Computed values

Within r2SCAN, YTh₄S₅ (I4/m, #87) is found to have a volume of 23 Å3/atom.
In6I5Br (C2/m) was studied in r2SCAN+rVV10, where its number of 5s electrons per indium atom in filled states equals 1.9, its DOS-weighted average of E − E_VBM over occupied In 5s states equals -3.40 eV, its number of 5p electrons per indium atom in filled states equals 1.0, its number of 5p electrons per iodine atom in filled states equals 5.2, its DOS-weighted average of E − E_VBM over occupied I 5p states equals -2.73 eV and its number of 4p electrons per bromine atom in filled states equals 5.3.